With PBE+D3(BJ), we obtain for hexagonal CdS (-1% uniaxial strain parallel to [11-20]) an elastic strain energy of 0.359 meV atom⁻¹ and a tension-positive uniaxial stress of -0.390 GPa.
Calculations on Sc5YN6 in C2/m (+1% uniaxial strain parallel to [100]) with PET-OMat-S (machine-learned potential) yield an elastic strain energy of 1.154 meV atom⁻¹ and a tension-positive uniaxial stress of 3.013 GPa.